ωB97M-V//ωB97X-D3(BJ) gives the gas-phase dissociation ZnMeEt → ZnMe + C2H5 (remark: not checked against measurements) a 0 K bond dissociation energy of 2.89 eV.
PBE0-D3(BJ)//ωB97X-D3(BJ) gives the gas-phase dissociation Cd(OH) → Cd + OH (remark: not checked against measurements) a 0 K bond dissociation energy of 1.36 eV.
ωB97M-V//ωB97X-D3(BJ) gives the gas-phase dissociation MgCl(SMe) → MgCl + SMe (remark: not checked against measurements) a 0 K bond dissociation energy of 3.22 eV.
ωB97M-V//ωB97X-D3(BJ) gives the reaction HfF3(OH)(g) → HfF3(g) + OH(g) (remark: not checked against measurements) a 0 K bond dissociation energy of 5.80 eV.
r2SCAN-D4//ωB97X-D3(BJ) gives the gas-phase dissociation WCl5(NCO) → WCl4(NCO) + Cl (remark: not checked against measurements) a 0 K bond dissociation energy of 2.59 eV.
r2SCAN-D4//ωB97X-D3(BJ) gives the gas-phase dissociation iBu → iPr + CH2 (parent molecule: isobutyl radical) (remark: not checked against measurements) a 0 K bond dissociation energy of 3.81 eV.
B2GP-PLYP-D3(BJ)//ωB97X-D3(BJ) gives the gas-phase dissociation AlMe(NEtMe) → Al(NEtMe) + CH3 (remark: not checked against measurements) a 0 K bond dissociation energy of 1.63 eV.
r2SCAN-D4//ωB97X-D3(BJ) gives the gas-phase dissociation RuCpMe(CO)2 → RuMe(CO)2 + Cp (remark: not checked against measurements) a 0 K bond dissociation energy of 4.06 eV.
ωB97M-V//ωB97X-D3(BJ) gives the gas-phase dissociation RuOI → RuO + I (remark: not checked against measurements; a ground state's spin is unsure) a 0 K bond dissociation energy of 2.46 eV.
r2SCAN-D4//ωB97X-D3(BJ) predicts that the gas-phase dissociation SnMe3I → SnMe3 + I (remark: not checked against measurements) has a 0 K bond dissociation energy of 3.01 eV.
PBE0-D3(BJ)//ωB97X-D3(BJ) predicts that the gas-phase dissociation Rh(iPr-amd)(CO) → Rh(CO) + iPr-amd (iPr-amd: N,N'-diisopropylacetamidinato) (remark: not checked against measurements) has a 0 K bond dissociation energy of 3.22 eV.
PBE0-D3(BJ)//ωB97X-D3(BJ) gives the gas-phase dissociation GaMe2(O2CH) → GaMe(O2CH) + CH3 (remark: not checked against measurements) a 0 K bond dissociation energy of 3.24 eV.
B2GP-PLYP-D3(BJ)//ωB97X-D3(BJ) gives the unimolecular decomposition of WOCl4(g) to WCl4(g) and O(g) (remark: not checked against measurements) a 0 K bond dissociation energy of 6.39 eV.
r2SCAN-D4//ωB97X-D3(BJ) gives the unimolecular decomposition of InCl(NH2)(g) to In(NH2)(g) and Cl(g) (remark: not checked against measurements) a 0 K bond dissociation energy of 2.47 eV.
PBE0-D3(BJ)//ωB97X-D3(BJ) gives the unimolecular decomposition of WF4Cl(g) to WF3Cl(g) and F(g) (remark: not checked against measurements; a ground state's spin is unsure) a 0 K bond dissociation energy of 4.88 eV.
ωB97M-V//ωB97X-D3(BJ) predicts that the unimolecular decomposition of P(O)H(g) to PH(g) and O(g) (remark: not checked against measurements) has a 0 K bond dissociation energy of 5.94 eV.
CCSD(T)//ωB97X-D3(BJ) predicts that the unimolecular decomposition of CClBr2(g) to CBr2(g) and Cl(g) (remark: not checked against measurements) has a 0 K bond dissociation energy of 2.85 eV.
r2SCAN-D4//ωB97X-D3(BJ) gives the gas-phase dissociation InMe3 → InMe2 + CH3 (remark: not checked against measurements) a 0 K bond dissociation energy of 2.42 eV.
r2SCAN-D4//ωB97X-D3(BJ) gives the gas-phase dissociation MoCp2F2 → MoCpF2 + Cp (remark: not checked against measurements; a ground state's spin is unsure) a 0 K bond dissociation energy of 2.45 eV.
PBE0-D3(BJ)//ωB97X-D3(BJ) gives the gas-phase dissociation TaCl5(NH3) → TaCl4(NH3) + Cl (remark: not checked against measurements) a 0 K bond dissociation energy of 3.76 eV.
B2GP-PLYP-D3(BJ)//ωB97X-D3(BJ) predicts that the reaction InCl3(OH2)(g) → InCl3(g) + H2O(g) (remark: not checked against measurements) has a 0 K bond dissociation energy of 0.80 eV.